Simulation summary

Compound, Symmetry, Method, Remark, Formation energy referenced to the I4/mcm phases of BaPbO3 and BaSnO3 [meV per atom]
tetragonal Ba2SnPbO6, "I4/m, tetragonal", DFT (PBEsol), doubtful: the cell and its end members may not have kept one structure, 6.085